First-principles data

When CoNbAl6 (C2/m) (on the lattice of TiNbAl6) is calculated with GGA-PBEsol, the theoretical Eg is 0.00 eV.
We ran RPBE on strontium titanium trioxide (SrTiO3) (R3m) (remark: doubtful: it includes the strain energy of another functional's geometry) and found that its formation energy from the elements is -2.95 eV per atom. As measured, SrTiO3 (Pm-3m) has a formation enthalpy of -1672.4 kJ/mol (298 K).
We ran GGA-PBEsol on BaSrPb2O6 (Imm2) (+1.5% shear strain between [100] and [010]) and found that its theoretical Eg is 0.38 eV.
When CuPt-ordered InP0.5As0.5 is calculated with GGA-PBEsol, the volume is 26.8 Å³ per atom.
When MgSiN2 (P3m1) (on the lattice of MgGeN2) is calculated with GGA-PBEsol, the avg. NN distance rNN is 1.825 Å and the mean first-shell distance ⟨R⟩ for the Si site is 1.661 Å.
We ran PET-MAD-S 1.6 (machine-learned potential) on Cs2Pb2Cl3I3 (Pmm2) and found that its formation energy from the elements is -1.53 eV per atom.
We ran PET-OMat-S (machine-learned potential) on ReNi2Zn (Pmmm) (remark: without LO-TO splitting) and found that its highest-frequency Γ mode without LO–TO splitting is 254 cm-1.
When Ni2Cu3 (C2/m) (-1% uniaxial strain along [100]) is calculated with r2SCAN meta-GGA, the total energy per atom referenced to zero strain is 0.900 meV per atom and the applied uniaxial stress (σ > 0 for tension) is -2.648 GPa.
When YTaSe4 (P-6m2) (on the lattice of InTaSe4) is calculated with r2SCAN+rVV10, the density of states within about 0.2 eV of the Fermi energy is 1.005 states/eV per atom.
When TiMo3CN3 (P3m1) is calculated with r2SCAN meta-GGA, the a-axis lattice constant is 2.876 Å, the cell parameter along the c axis is 11.21 Å, the mass per unit volume is 8.059 g/cm^3, the avg. NN distance rNN is 2.156 Å, the shortest Mo–neighbor distance in the first coordination shell is 2.137 Å and the d_max from Mo to its first coordination shell is 2.248 Å.
We ran GFN1-xTB (tight binding) on TaSi5Ge6 (Pmm2) and found that its volume is 23.0 Å³ per atom.
We ran GGA-PBEsol on HfSnNO (R3m) and found that its mass per unit volume is 8.679 g/cm^3, its avg. NN distance rNN is 2.259 Å, its a-axis lattice constant is 3.204 Å, its cell parameter along the c axis is 21.12 Å and its mean distance between the tin site and the 3 closest atoms is 2.664 Å.
We ran PET-OMat-S (machine-learned potential) on Au3Cu3Sn2 (Amm2) (-1.5% uniaxial strain along [010]) and found that its total energy per atom referenced to zero strain is 0.567 meV per atom and its applied uniaxial stress (σ > 0 for tension) is -0.667 GPa.
We ran GGA-PBE on GeSi5 (Pmma) and found that its directionally averaged hole effective mass (harmonic mean) is 0.195 m₀.
When NbWMo2 (Pm) (-3% biaxial strain in the (001) plane) is calculated with GGA-PBE, the volume is 15.9 Å³ per atom.
When WMoS4 (P-6m2) (+1.5% biaxial strain in the (0001) plane) is calculated with PBE+D3(BJ), the a-axis lattice constant is 3.199 Å, the cell parameter along the c axis is 12.06 Å, the mass per unit volume is 6.341 g/cm^3, the avg. NN distance rNN is 2.414 Å, the shortest S–neighbor distance in the first coordination shell is 2.411 Å and the d_max from S to its first coordination shell is 2.417 Å.
We ran LAK on a two-dimensional (2D) nanosheet of GeSSe (on the lattice of SnSSe) and found that its EA is 5.76 eV.
When Cd8SSe4Te3 (P3m1) (-1% biaxial strain in the (0001) plane) is calculated with GGA-PBE, the total energy per atom referenced to zero strain is 1.720 meV per atom and the average in-plane stress (tensile positive) is -0.726 GPa.
When Ga3PAs2 (P3m1) (at 6 GPa) is calculated with DFT-LDA, the directionally averaged hole effective mass (harmonic mean) is 0.162 m₀.
We ran r2SCAN meta-GGA on WNiSi2 (P4/mmm) and found that its density of states within about 0.2 eV of the Fermi energy is 0.422 states/eV per atom and its average band velocity magnitude at EF is 5.109 10⁵ m/s.
When MoCo4Ni3 (P-4m2) is calculated with MACE-MPA-0 (machine-learned potential), the lowest zone-centre optic mode frequency (negative when imaginary) is 133.9 cm-1.
When a sheet of TiS2 (on the lattice of HfS2) is calculated with GGA-PBEsol, the EA is 5.76 eV.
We ran SevenNet-l3i5 (machine-learned potential) on VNbO4 (Cmmm) (+2% biaxial strain in the (010) plane, other dimensions held) and found that its total energy per atom referenced to zero strain is 16.79 meV per atom and its average in-plane stress (tensile positive) is 10.98 GPa.
We ran r2SCAN meta-GGA on Ga2AlAs2Sb (P3m1) and found that its volume is 24.8 Å³ per atom.